With HISS, we obtain for a (0001)-oriented surface of MgNiO3 (R-3, no. 148) (4.5 Å film) an ionisation energy of 6.32 eV.
Calculations on a (11-20)-oriented surface of InAl3As2Sb2 (R3m, no. 160) (4.3 Å film) with LDA yield an ionisation energy of 5.43 eV.
Calculations on a (100)-oriented surface of AgCuIn2Te4 (I-42m, no. 121) (12.6 Å film) with HSE06 yield an ionisation energy of 5.66 eV.
Calculations on the (11-20) surface of MgCdZn2Te4 (P3m1) (6.6 Å film) with r²SCAN+rVV10 yield an ionisation energy of 5.82 eV.
With PBEsol, we obtain for a (110)-oriented surface of MgZnSe2 (Pna2_1, no. 33) (10.7 Å film) an ionisation energy of 5.70 eV.
With HISS, we obtain for a (11-20)-oriented surface of YNbN2 (P6_3/mmc, no. 194) (7.9 Å film) an ionisation energy of 3.24 eV.
With rVV10, we obtain for a nanosheet of copper(III) fluoride (C2/m, no. 12) (2 layers) an ionisation energy of 9.61 eV.
With r²SCAN+rVV10, we obtain for a nanosheet of TlAu3O6 (C2/m, no. 12) (2 layers) an ionisation energy of 6.88 eV.
With r2SCAN, we obtain for a (100)-oriented surface of gadolinium cuprate (I4/mmm, no. 139) (3.9 Å film) an ionisation energy of 5.27 eV.
Calculations on a (100)-oriented surface of tetragonal CsAuBr3 perovskite (15.3 Å film) with PBEsol yield an ionisation energy of 6.12 eV.
With GAM, we obtain for a (10-10)-oriented surface of Zn6S5Se (P31m, no. 157) (11.4 Å film) an ionisation energy of 6.15 eV.
Calculations on a nanosheet of Mo2SSeTe2 (C2/m, no. 12) (2 layers) with rev-vdW-DF2 yield an ionisation energy of 4.19 eV.
Calculations on a (010)-oriented surface of BaAgBiSe3 (P2_1/m, no. 11) (8.5 Å film) with PBEsol yield an ionisation energy of 4.88 eV.
With HSE06, we obtain for the (11-20) surface of PbHfO3 (R-3) (8.5 Å film) an ionisation energy of 6.75 eV.
With GAM, we obtain for the (11-20) surface of Ga4BP4Sb (R3m) (7.6 Å film) an ionisation energy of 4.77 eV.
Calculations on a (11-20)-oriented surface of KRhSe2 (R3m, no. 160) (7.7 Å film) with r2SCAN yield an ionisation energy of 3.78 eV.
With LDA, we obtain for a nanosheet of BiIn3Te6 an ionisation energy of 4.75 eV.
Calculations on a (11-20)-oriented surface of MgZn4S4Te (R3m, no. 160) (3.9 Å film) with HSE06 yield an ionisation energy of 6.59 eV.
Calculations on a (110)-oriented surface of InGeI3 (Cmcm, no. 63) (12.4 Å film) with PBEsol yield an ionisation energy of 5.51 eV.
Calculations on a (010)-oriented surface of SrHOI (Pnma, no. 62) (8.4 Å film) with PBEsol yield an ionisation energy of 5.27 eV.
Calculations on a (11-20)-oriented surface of KZnSb (P-6m2, no. 187) (6.7 Å film) with HSE06 yield an ionisation energy of 4.09 eV.
With HISS, we obtain for a (100)-oriented surface of PdCrO4 (I4_1md, no. 109) (9.5 Å film) an ionisation energy of 8.19 eV.
Calculations on a (010)-oriented surface of Na5Cl4Br (C2/m, no. 12) (4.0 Å film) with HISS yield an ionisation energy of 7.71 eV.
With HSE06, we obtain for a (110)-oriented surface of Rb2TiBr4I2 (C2/m, no. 12) (12.4 Å film) an ionisation energy of 6.56 eV.